Simulation summary

Formula & System & Theory & Remark & BE(Ga 2p3/2) relative to E$_{vac}$ of the surface prior to adsorption (single-line experimental calibration) [eV] \\
\hline
amorphous InGaZnO4 with 6.9 OH per nm² & surface Ga atom (bonded to H and 3 O; 0.9 Å below the adsorbate-free surface's top heavy atom) beside reacted trisilylamine (split into H8NSi3 (on O) and H (on Ga)), coverage 0.86 per nm² & HSE06 ΔSCF on r²SCAN+rVV10 geometries & its lab check passed, but had no case like this; one small patch, and a learned potential made the glass; the surface is metastable, as it has a lower form; its calibration, in a metal, may not carry over; other products may be lower & 1122.03 \\
β-Si$_3$N$_4$(0001) slab terminated by 6.0 NH$_2$ and 6.0 NH per square nanometer of surface & Ga atom (in C2H6Ga; bonded to 2 C, and to N of the surface) of the adsorbed product of the step N-H* + GaMe3 → N-GaMe2* + CH4, coverage 0.67 per nm² & PBEsol ΔSCF on r²SCAN+rVV10 geometries & its lab check passed, but had no case like this; its calibration, in a metal, may not carry over; the product may have lower forms & 1121.47 \\
surface-hydroxylated (0001) α-Al$_2$O$_3$ (areal density of bridging OH = 15.3 nm⁻²) & Ga atom (in C2H6Ga; bonded to 2 C, and to 2 O of the surface) of the adsorbed product of the step O-H* + GaMe3 → O-GaMe2* + CH4, coverage 0.73 per nm² & PBEsol ΔSCF on r²SCAN+rVV10 geometries & its lab check passed, but had no case like this; its calibration, in a metal, may not carry over; the product may have lower forms & 1121.19 \\